monoclinic HfO2, space group P21/c, with Y on 3.12% and P on 3.12% of cation sites, σ = 0, single SQS configuration, Hf30YPO64 by r2SCAN+rVV10 => theoretical density 9.702 g/cm³, effective polar vibrational mode frequency 343 1/cm
solid Hf(C11H20N3)(iPr-guan)(NMe2)2 (C11H20N3 has SMILES CC(C)(C)n1ccn(C(C)(C)C)c1=[N-]), molecular crystal, sp. gr. P212121, primitive cell with 4 formula units, hypothetical packing borrowed from the Ti analogue by rev-vdW-DF2 => density ρ 1.417 g/cm³, length of the shortest crystallographic axis 11.362 angstrom, second-longest unit-cell edge 14.369 angstrom, longest lattice parameter 18.121 angstrom
Ru45Si30O25 as a non-crystalline solid, generated by melt quenching by PBEsol (remark: its elements have begun to separate, so it may depend on the cell's size; a learned potential made the glass) => mass density ρ 7.10 g/cm³
cubic Ta (space group Im-3m), randomly distributed Rh_Ta substitutional defects, 3.0 defects per 100 lattice sites by PBEsol => calculated density 17.1 g/cm³, volumetric strain with respect to the ideal crystal with an equal number of sites (error bar of at least 0.5 percentage points) -0.8 %
cubic Ir (space group Fm-3m), randomly distributed Pd_Ir substitutional defects, 12.0 defects per 100 lattice sites by PBEsol => calculated density 21.4 g/cm³, volumetric strain with respect to the ideal crystal with an equal number of sites (error bar of at least 0.5 percentage points) 0.3 %
wurtzite GaN co-doped with Zn (8.33% of cation sites) and Zr (8.33% of cation sites), (0001) film, +2% epitaxial strain, one Ga40Zn4Zr4N48 SQS supercell by r2SCAN+rVV10 => theoretical density 5.892 g/cm³, effective polar phonon frequency perpendicular to the c axis 508 1/cm, effective frequency of polar phonons polarised along c 441 1/cm
hexagonal Ru (space group P6_3/mmc), randomly distributed Ar_Ru substitutional defects, 3.1 defects per 100 lattice sites by PBEsol => calculated density 12.3 g/cm³, volumetric strain with respect to the ideal crystal with an equal number of sites (error bar of at least 0.5 percentage points) 1.5 %
Ru2Al3 (space group I4/mmm), randomly distributed substitutional Cl on Al sites, 6.0 per 100 lattice sites, or 10% of the Al sites by PBEsol => calculated density 6.94 g/cm³, volumetric strain with respect to the ideal crystal with an equal number of sites (error bar of at least 0.5 percentage points) 1.5 %
Mg-doped, O-deficient Pca2_1 ZrO2 with Mg on 3.12% of cation sites and O vacancies on 1.56% (charge-compensating) plus 1.56% (uncompensated) of the O sites, σ = 0, single SQS configuration, Zr31MgO62 by r2SCAN+rVV10 => theoretical density 5.902 g/cm³, effective polar vibrational mode frequency 303 1/cm
w-AlN with 25% of the cation sites occupied by Mg and 25% by Zr (dopants in every other c-plane only), no applied stress or strain, modeled with an Al24Mg12Zr12N48 cell by r2SCAN+rVV10 => theoretical density 3.843 g/cm³, effective polar phonon frequency perpendicular to the c axis 558 1/cm, effective frequency of polar phonons polarised along c 494 1/cm
solid Os(C10H16)(cod) (C10H16 has SMILES C=C[CH-]CCC(C)=C([CH2-])C), molecular crystal, space group Pbca, 8 formula units per primitive cell, hypothetical packing copied from the Ru analogue by rev-vdW-DF2 => density ρ 1.955 g/cm³, length of the shortest crystallographic axis 8.791 angstrom, second-longest unit-cell edge 14.131 angstrom, longest lattice parameter 23.781 angstrom
solid Ag3(C10H10F7N2)3 (C10H10F7N2 has SMILES CC(C)(C)c1cc(C(F)(F)C(F)(F)C(F)(F)F)n[n-]1), molecular crystal, P21/c, Z = 4 (primitive cell), ordered model of the disordered structure by rev-vdW-DF2 => density ρ 1.986 g/cm³, lattice parameter (unique axis) 30.641 angstrom
monoclinic ZrO2, space group P21/c, with Ga on 3.12% and V on 3.12% of cation sites, σ = 0, single SQS configuration, Zr30GaVO64 by r2SCAN+rVV10 => theoretical density 5.764 g/cm³, effective polar vibrational mode frequency 341 1/cm
monoclinic (P21/c) ZrO2 with Al on 3.12% of cation sites and H on 1.56% of anion sites, σ = 0, single SQS configuration, Zr31AlO63H by r2SCAN+rVV10 => theoretical density 5.728 g/cm³, effective polar vibrational mode frequency 356 1/cm
solid Tl(acac), molecular crystal, space group Iba2, 4 formula units per primitive cell by rev-vdW-DF2 => density ρ 3.240 g/cm³, length of the shortest crystallographic axis 5.473 angstrom, second-longest unit-cell edge 11.028 angstrom, longest lattice parameter 20.618 angstrom, lowest optic mode frequency at the Brillouin-zone centre 25 1/cm
monoclinic (P21/c) Hf0.5Zr0.5O2 with Al on 3.12% of the cation sites and H on 1.56% of the anion sites, stress-free, one quasi-random Zr16Hf15AlO63H cell by r2SCAN+rVV10 => theoretical density 7.758 g/cm³, effective polar vibrational mode frequency 355 1/cm
tetragonal CuAl2 (space group I4/mcm), randomly distributed Mg_Al substitutional defects, defect-to-lattice-site ratio 6.2:100, corresponding to 9% of the aluminum positions by PBEsol => calculated density 4.41 g/cm³, volumetric strain with respect to the ideal crystal with an equal number of sites (error bar of at least 0.5 percentage points) 1.4 %
cubic Mo (space group Im-3m), randomly distributed Cu_Mo substitutional defects, 6.0 defects per 100 lattice sites by PBEsol => calculated density 10.4 g/cm³, volumetric strain with respect to the ideal crystal with an equal number of sites (error bar of at least 0.5 percentage points) -1.2 %
carbon-doped HfO2, monoclinic P21/c polymorph, 3.12% anion-site substitution, 3.12% of O sites vacant as compensation, no applied stress or strain, modeled with a Hf32C2O60 cell by r2SCAN+rVV10 => theoretical density 10.040 g/cm³, effective polar vibrational mode frequency 350 1/cm
solid Sc(C12H19N2)(C5H5)2 (C12H19N2 has SMILES CC(C)N=C([N-]C(C)C)C1=CC=CC1), molecular solid in P21/c, primitive cell of 4 formula units, assumed to pack like the corresponding yttrium compound by rev-vdW-DF2 => density ρ 1.246 g/cm³, lattice parameter (unique axis) 28.722 angstrom